Calculated properties

Si-doped β-Ga2O3 (C2/m, 4.17% of Ga sites substituted, 1.6×10²¹ cm⁻³), periodically repeated neutral dopants, site with 4 O neighbors and point symmetry m, r2SCAN lattice constants of the pristine host, no SOC
functional: DFT (r2SCAN)
remark: not checked against measurements
Fermi level above the conduction band edge (undoped host with as many electrons in jellium): 1.364 eV

ordinary bond between two Si atoms near the SiO2/Si(001) boundary in model 3, depth 1.6 Å in Si (interface 1), 1 O + 3 Si coordination
functional: DFT (r2SCAN)
remark: one site in one model; one charge is only metastable; the same calculation in HSE06 missed its lab check
transition level above valence band of Si (+1/0): -1.22 eV

CH3NC(CH3)NCH2 adsorbate on the Al/Rh-terminated RhAl(110) facet
functional: r2SCAN+rVV10//rev-vdW-DF2
remark: the same calculation in rev-vdW-DF2 missed its lab check on binding energies
harmonic free energy of adsorption at 10 Pa (200 °C): -1.35 eV
harmonic free energy of adsorption at 10 Pa (300 °C): -1.05 eV
harmonic free energy of adsorption at 10 Pa (400 °C): -0.75 eV

Hf0.5Zr0.5O2:Ce (Pca2₁, Ce on 6.25% of cation sites), (001)-oriented film, ε = -1% (biaxial), one Hf15Zr15Ce2O64 special quasirandom structure, monodomain, x1 along the long cell axis, x3 along P referenced to fluorite
functional: r2SCAN+rVV10
remark: not checked against measurements
piezoelectric constant e33: -1.30 C/m²
piezoelectric constant e31: -1.16 C/m²
piezoelectric constant e32: -1.65 C/m²
piezoelectric constant e15: -0.10 C/m²
piezoelectric constant e24: 0.75 C/m²

M-phase (P21/c) HfO2 (111) film with 3 layers of metal ions and vacuum on both sides, after adsorption of 4 H2O per 49 Å² on each of the two surfaces
functional: r2SCAN+rVV10
remark: not checked against measurements; sensitive to the arrangement of H
magnitude of the difference between its faces' vacuum levels: 0.00 eV
change in ionisation energy from the bare film (from the bulk band edge, mean of both faces): -1.09 eV

amorphous In-Ga-Zn oxide (In:Ga:Zn = 2:1:1), O atom (of a hydroxyl; neighbours Zn at 1.92 Å (which has 4 O), In at 2.28 Å (6 O), In at 2.33 Å (5 O); H at 0.991 Å; 0.99 Å from the defect) at interstitial H (charge -1; as a hydroxyl; nearest metals Zn at 2.4 Å, Zn at 2.5 Å, In at 2.6 Å, In at 2.8 Å and In at 3.0 Å)
functional: HSE06 ΔSCF on r2SCAN geometries
remark: a learned potential made the glass; metals trap two of the electrons, and in HSE06 such forms are almost never as stable as charge +1; without the cell's charged background, about 0.2 eV higher per unit of positive charge
core-level O 1s binding-energy shift (relative to its element's mean in the defect-free film): 1.10 eV

aqueous-phase oxidation, with HO2⁻ as the oxidant, of the silicon–germanium bond in the Si(OSiH3)3-GeH3 cluster used to model SiGe under its native oxide, 3 additional explicit water molecules, 1 M etchant, stepwise oxidation
functional: ωB97M-V/C-PCM//B3LYP-D4
remark: this method missed its lab check
Gibbs energy of the reactant complex relative to the separated reactants (25 °C): 30.8 kJ/mol
Gibbs energy of the intermediate relative to the separated reactants (adduct, 25 °C): -14.2 kJ/mol
Gibbs energy of the second transition state relative to the separated reactants (Ge-O forms, Si-Ge breaks, O-O breaks and H transfer, 25 °C): 20.8 kJ/mol
Gibbs energy of the product complex relative to the separated reactants (25 °C): -473.6 kJ/mol

initially clean Ru(0001) after adsorption of 5.3 Cl atoms per nm², simulation cell with a 0.76 nm² cross-section parallel to the surface
functional: r2SCAN+rVV10
remark: this method missed its lab check on level shifts
work function: 4.97 eV
change in work function from the unmodified surface: -0.11 eV

bare MgO(100), surface Mg atom (bonded to 5 O, and to Br of the adsorbate; 0.1 Å above the adsorbate-free surface's top heavy atom) beside reacted HBr (split into Br (on Mg) and H (on O)), coverage 0.71 per nm²
functional: r2SCAN+rVV10
remark: other products may be lower
shortest bond length Mg-O: 2.01 Å
longest bond length Mg-O: 2.33 Å
bond length Mg-Br (to the adsorbate): 2.68 Å

MoO(C2H5)Cl2* + H* → MoOCl2* + C2H6* on Mo(110)
functional: optB88-vdW//rev-vdW-DF2
remark: the same calculation in rev-vdW-DF2 missed its lab check; the saddle is only one stage's, and another may be higher; DFT didn't follow the whole path
activation barrier from the separately adsorbed reactants: 1.38 eV

β-zirconium monosilicide (space group Cmcm)
functional: DFT (r2SCAN)
remark: not checked against measurements
product ρλ of resistivity and mean free path (constant mean free path, along a): 26.0 ×10⁻¹⁶ Ω m²
product ρλ of resistivity and mean free path (constant mean free path, along b): 23.6 ×10⁻¹⁶ Ω m²
product ρλ of resistivity and mean free path (constant mean free path, along c): 20.8 ×10⁻¹⁶ Ω m²
product ρλ of resistivity and mean free path (constant mean free path, averaged over directions): 23.3 ×10⁻¹⁶ Ω m²

intermediate of the Si(NH2)3-N(CH3)2 + H3PO4 reaction (SiCN cluster model, Si–N cleavage, in water), 3 further explicit waters, etchant at 1 mol/L, associative path; at this point: adduct
functional: B3LYP-D4/C-PCM
Si-N distance (bond to the leaving group): 2.009 Å
Si-O distance (new bond): 1.671 Å
angle between the new bond and the bond to the leaving group: 87 degrees